Simulation summary

Formula & Case & Method & Remark & Calculated mean energy of the majority-spin N p level in the gap (above the valence band edge) [eV] & Calculated bottom of the majority-spin N p level in the gap (above the valence band edge) [eV] & Calculated top of the majority-spin N p level in the gap (above the valence band edge) [eV] & Occupancy of the majority-spin N p level in the band gap [%] & Share on N of the majority-spin N p level in the gap [%] \\
\hline
3C-SiC crystal (F-43m) with 1.8×10²¹ nitrogen atoms per cubic centimeter incorporated on 3.7% of its silicon sites & periodic array of neutral dopants, at the undoped r2SCAN lattice, site symmetry 3m, no spin-orbit coupling & r2SCAN meta-GGA & not checked against measurements; the valence band edge is ill-defined & 1.01 & 0.60 & 1.33 & 100 & 36 \\
heavily N-doped 4H-SiC (P6_3mc) with 2.78% substitution on the Si sublattice (1.3×10²¹ cm⁻³) & periodic array of neutral dopants, site beside 4 C (quasi-cubic), at the undoped r2SCAN lattice, site symmetry m, no spin-orbit coupling & r2SCAN meta-GGA & not checked against measurements; another form is close in energy, and other methods may prefer it; the valence band edge is ill-defined & 0.94 & 0.67 & 1.09 & 100 & 35 \\